{"compound": "hydrogen interstitial defect in a-In-Sn-O, In/Sn = 9/1", "method": "HSE", "remark": "a learned potential made the glass; probably too shallow; leaves out levels buried in the valence band", "standard deviation over sites of the filled Kohn-Sham level of H (charge -1) [eV]": 0.22}
{"compound": "hydrogen interstitial defect in a-In-Si-O, In/Si = 14/1", "method": "DD-PBE0", "remark": "a learned potential made the glass; leaves out levels buried in the valence band", "standard deviation over sites of the filled Kohn-Sham level of H (charge -1) [eV]": 0.19}
{"compound": "interstitial H in non-crystalline SnO2", "method": "HISS", "remark": "a learned potential made the glass; leaves out levels buried in the valence band", "standard deviation over sites of the filled Kohn-Sham level of H (charge -1) [eV]": 0.37}